Computed values

| Formula | System | Theory | Remark | Vacuum level difference between the polar faces (positive minus negative) [eV] |
|---|---|---|---|---|
| vacuum-separated HfO$_{2}$ (001) slab containing 6 cation planes and constructed from the non-centrosymmetric orthorhombic structure (space group Pca2_1) | polar axis c, 1×2 cell, with 1 × (OH⁻ added on the positive face and H⁺ added on the negative face) per 52 Å² cell | r²SCAN+rVV10 | not checked against measurements; sensitive to the arrangement of H | 0.75 |
| vacuum-separated ZrO$_{2}$ (011) slab containing 8 cation planes and constructed from the non-centrosymmetric orthorhombic structure (space group Pca2_1) | polar axis c, with 1 × (O replaced by NH) on each face per 38 Å² cell, faces named by its polarization as cut | r²SCAN on r²SCAN+rVV10 geometries | not checked against measurements; the film left that phase as it relaxed, and what it became depends on the search; sensitive to the arrangement of H | 0.00 |
| vacuum-separated Hf$_{0.5}$Zr$_{0.5}$O$_{2}$ (001) slab containing 6 cation planes and constructed from the non-centrosymmetric orthorhombic structure (space group Pca2_1) | polar axis c, Hf and Zr in alternate planes, with 2 HF taken up on each face per 26 Å² cell, faces named by its polarization as cut | r²SCAN on r²SCAN+rVV10 geometries | not checked against measurements; the film left that phase as it relaxed, and what it became depends on the search; sensitive to the arrangement of H | 0.00 |